Compound; Space group; Functional; Result
Zr2AuIn; Pmmm; DFT (r2SCAN); mean atomic volume 21 Å3/atom
KBa2Br5; Immm, No. 71; r2SCAN+rVV10; formation enthalpy -2.3 eV per atom
CaPd6Ag6; Immm, No. 71; DFT (r2SCAN); "minimum Pd–Pd interatomic distance 2.66 angstrom; NN Pd–Ag separation 2.70 angstrom; minimum Ag–Ag interatomic distance 2.75 angstrom; NN Ca–Ag separation 3.22 angstrom"
Li2AgPtF8; Cmmm; DFT (r2SCAN); formation enthalpy -2.1 eV per atom
LiCaNb2O6F; I-4m2, No. 119; hybrid DFT (HSE06); "computed lowest direct bandgap 4.15 eV; computed Eg^SOC 3.41 eV"
ZnIrTaO6; P4_2nm, No. 102; DFT (r2SCAN); net magnetization 0.0 μB/atom
PdAu6In; P-6m2, No. 187; DFT (r2SCAN); "L* value 85; colour parameter a* 0.00; b* 12; CIELAB chroma 12"
Ca3MgIn2; Cmmm, No. 65; DFT (r2SCAN); "interband ε2 at 3 eV 7.0; interband ε2 at 5 eV 2.9"
Fe5Co; P2/m, No. 10; DFT (r2SCAN); DOS at the Fermi level 0.57 per eV per atom
Rb2S3; Cmc2_1, No. 36; r2SCAN+rVV10; energy separation between the two highest valence bands 0.11 eV
Te2SO7; Pmn21; r2SCAN+rVV10; "effective mass of electrons in the layer plane 1.6 m0; m*_DOS (electrons) 3.0 m0; conduction-band effective DOS at 300 K 1.3e+20 cm^-3; energy difference between the first and second conduction bands 0.00 eV; effective mass (holes) 2.3 m0; in-plane hole effective mass m*h,∥ 1.7 m0"
K2Co3Se4; Fmmm, No. 69; hybrid DFT (HSE06); computed Eg 1.9 eV